We ran PBEsol on HSE06 geometries on Sc at the Al position paired with Si at the Al position in wurtzite AlN (P6$_3$mc, no. 186) (charge 0, spin 1/2, about C1 symmetry) and found that its total aluminum spin population is 0.38 electrons, its total nitrogen spin population is 0.32 electrons, its total scandium spin population is 0.28 electrons and its total silicon spin population is 0.02 electrons.
We ran HSE06 hybrid DFT on Ga on Al's site next to interstitial O in α-Al2O3 (R-3c) (charge +1, spin 1/2, about C1 symmetry) and found that its total aluminum spin population is 0.00 electrons, its total gallium spin population is 0.00 electrons and its total oxygen spin population is 1.00 electrons.